First-principles data

| compound | space group | system | functional | remark | result |
|---|---|---|---|---|---|
| ordered Sn$_{0.1}$Ge$_{0.1}$Si$_{0.8}$ | R3m, rhombohedral | +1.5% biaxial strain in the (0001) plane, other dimensions held | DFT (PBE) | - | E$_{strained}$ − E$_{unstrained}$ 5.736 meV atom⁻¹; average of the two in-plane principal stresses (tension taken as positive) 2.752 GPa |
| TiO$_{2}$ | P6$_{2}$22, hexagonal | -3% biaxial strain in the (11-20) plane | Buckingham (force field) | - | E$_{strained}$ − E$_{unstrained}$ 6.505 meV atom⁻¹; average of the two in-plane principal stresses (tension taken as positive) -1.538 GPa |
| CuAu-type MgIn | - | -2% biaxial strain in the (110) plane | DFT (PBE) | doubtful | E$_{strained}$ − E$_{unstrained}$ 4.837 meV atom⁻¹ |
| cubic BaTiO3 | Pm-3m | -1% biaxial strain in the (001) plane | PET-OMat-S (machine-learned potential) | - | E$_{strained}$ − E$_{unstrained}$ 2.559 meV atom⁻¹; average of the two in-plane principal stresses (tension taken as positive) -3.187 GPa |
| Ti7CN6 | R-3m | -3.6% uniaxial strain along [1-100] | PET-MAD-S 1.6 (machine-learned potential) | - | E$_{strained}$ − E$_{unstrained}$ 14.71 meV atom⁻¹; uniaxial tensile stress (negative in compression) -13.66 GPa |
| Ta$_{4}$Nb$_{2}$N$_{3}$ | Cm, monoclinic | +2% biaxial strain in the (001) plane, other dimensions held | PET-OMat-S (machine-learned potential) | - | E$_{strained}$ − E$_{unstrained}$ 18.77 meV atom⁻¹; average of the two in-plane principal stresses (tension taken as positive) 10.56 GPa |
| BaSrZr$_{2}$O$_{6}$ | Amm2, orthorhombic | -1% biaxial strain in the (001) plane | DFT (PBEsol) | - | E$_{strained}$ − E$_{unstrained}$ 3.023 meV atom⁻¹; average of the two in-plane principal stresses (tension taken as positive) -3.171 GPa |
| Ga$_{6}$AlN$_{3}$As$_{4}$ | R3m, rhombohedral | +2% biaxial strain in the (0001) plane, other dimensions held | SevenNet-l3i5+D3(BJ) (machine-learned potential) | - | E$_{strained}$ − E$_{unstrained}$ 7.375 meV atom⁻¹; average of the two in-plane principal stresses (tension taken as positive) 3.269 GPa |
| SbSBr | Pnma, orthorhombic | +1.5% biaxial strain in the (001) plane | PET-OMAD-S+D3(BJ) (machine-learned potential) | - | E$_{strained}$ − E$_{unstrained}$ 1.780 meV atom⁻¹; average of the two in-plane principal stresses (tension taken as positive) 0.771 GPa |
| Ba$_{2}$LiScO$_{4}$ | P4/mmm, tetragonal | +1% biaxial strain in the (001) plane, other dimensions held | MACE-MPA-0 (machine-learned potential) | - | E$_{strained}$ − E$_{unstrained}$ 2.014 meV atom⁻¹; average of the two in-plane principal stresses (tension taken as positive) 1.779 GPa |
| In3GaTe3Se | Immm | +1.6% uniaxial strain along [100] | PET-OMAD-S (machine-learned potential) | - | E$_{strained}$ − E$_{unstrained}$ 1.244 meV atom⁻¹; uniaxial tensile stress (negative in compression) 0.891 GPa |
| shandite Ni$_{3}$Pb$_{2}$S$_{2}$ | - | +3% biaxial strain in the (0001) plane | SevenNet-l3i5 (machine-learned potential) | - | E$_{strained}$ − E$_{unstrained}$ 7.184 meV atom⁻¹; average of the two in-plane principal stresses (tension taken as positive) 2.007 GPa |
| 2H-BaMnO$_{3}$ | P6$_{3}$/mmc, hexagonal | -0.75% biaxial strain in the (0001) plane | MACE-MPA-0 (machine-learned potential) | - | E$_{strained}$ − E$_{unstrained}$ 1.085 meV atom⁻¹; average of the two in-plane principal stresses (tension taken as positive) -1.637 GPa |
| MgTe | Fm-3m | +1.5% biaxial strain in the (001) plane | DFT (PBE) | - | E$_{strained}$ − E$_{unstrained}$ 3.704 meV atom⁻¹; average of the two in-plane principal stresses (tension taken as positive) 1.387 GPa |
| NiFe | C2/m, monoclinic | +1.5% biaxial strain in the (001) plane | SevenNet-l3i5 (machine-learned potential) | - | E$_{strained}$ − E$_{unstrained}$ 1.949 meV atom⁻¹; average of the two in-plane principal stresses (tension taken as positive) 1.682 GPa |
| Pb$_{5}$SnSe$_{6}$ | P2/m, monoclinic | -0.8% biaxial strain in the (010) plane | DFT (PBE) | - | E$_{strained}$ − E$_{unstrained}$ 1.064 meV atom⁻¹; average of the two in-plane principal stresses (tension taken as positive) -0.723 GPa |